When an O vacancy–F complex near the amorphous Al₂O₃/bixbyite In₂O₃(001) interface (z = 0.1 Å into amorphous Al₂O₃, with z = 0 at interface 1) is calculated with DFT-r2SCAN (remark: one site in one model; shallow levels aren't counted), the charge state stable throughout the bixbyite In₂O₃ bandgap is 1 e.